Crystal & Case & Functional & Remark & Reactive adsorption energy from the gas (negative if exothermic) [eV] \\
\hline
Hf(OMe)4 adsorbed on dried amorphous SiO2, with strained, exposed Si and 1.4 free OH per nm² & coverage 0.69 per nm², reacted: split into HfC3H9O3 (on O and Si) and CH3O (on Si), 1 Hf-O bond opened & ωB97M-V//r2SCAN+rVV10 & the same calculation in r2SCAN+rVV10 missed its lab check; one small patch, and a learned potential made the glass; counts from the monomer, though the vapour can be largely dimers; the surface is metastable, as it has a lower form; other products may be lower & -5.58 \\